Computed values

r2SCAN gives rhombohedral NbGaMg$_2$O$_6$ (No. 146) a net spin moment of 0.00 Bohr magnetons per atom.